Calculated properties

Calculations on the initial uptake of MoO2Cl2 after the inhibitor 3-hexyne (100 Pa; a layer with a one-molecule gap in each cell wherever it stays) on bare Mo(110) versus AlN(0001), with NH2 on three in four of the top Al atoms and NH3 on the rest (precursor at 10 Pa) with transition-state theory on rev-vdW-DF2//r²SCAN+rVV10 (no better than guessing on published processes) (remark: this method missed its lab check on sticking probabilities; first steps on ideal surfaces, not a film's selectivity; the limits are for a further step that takes 1 s or no time; this approach missed its lab check on selectivity; uptake on AlN is rough; uptake on Mo(110) may be too high) yield a lower estimate of log10 of the relative uptake rate, Mo(110) vs. AlN, at T = 250 °C of 3.9, a lower estimate of log10 of the relative uptake rate, Mo(110) vs. AlN, at T = 400 °C of 4.4, a lower estimate of log10 of the relative uptake rate, Mo(110) vs. AlN, at T = 550 °C of 4.6, an upper estimate of log10 of the uptake rate on Mo(110) relative to AlN at 250 °C of 7.1, an upper estimate of log10 of the uptake rate on Mo(110) relative to AlN at 400 °C of 6.8 and an upper estimate of log10 of the uptake rate on Mo(110) relative to AlN at 550 °C of 6.6.